First-principles data

HfZrTi6Pd8In4Sb4 (C2) / r2SCAN+SOC (remark: doubtful: it includes the strain energy of another functional's geometry) / mixing enthalpy with respect to C2 ZrTi3Pd4In2Sb2 and C2 HfTi3Pd4In2Sb2: -0.001 meV atom⁻¹